Calculated properties

Calculations on the band of the bend of OH bonded to Hf and Si (mixed with the torsion of OH bonded to B; the lower in wavenumber of 2 such; one mode per cell) at the reacting site after the step B-O-H* + Hf(NMe2)4 → B-O-Hf(NMe2)3* + HNMe2 (earlier: BCl3 binds at O-H and loses Cl as HCl, then H2O replaces the grafted group's Cl with OH, releasing HCl (twice)) on α-cristobalite SiO₂(101) surface with 4.9 single silanol groups per nm² (cell area 1.6 nm²) with r2SCAN+rVV10 (remark: such values missed their lab check in r2SCAN+rVV10; the product may have lower forms; less sure, as it couples to atoms that were held) yield a harmonic wavenumber of 519 cm-1.